DFT results

| formula | system | theory | remark | charge state of lowest formation energy for EF at the WSe₂ monolayer VBM [e] | most stable charge state for EF at the CBM of single-layer WSe₂ [e] |
|---|---|---|---|---|---|
| Se vacancy–O complex near the amorphous Al₂O₃/monolayer WSe₂ interface | z = 1.6 Å into the WSe₂ monolayer, with z = 0 at interface 1 | r²SCAN+rVV10 | one site in one model; shallow levels aren't counted; includes a wider rearrangement of the stack | 0.00 | -2 |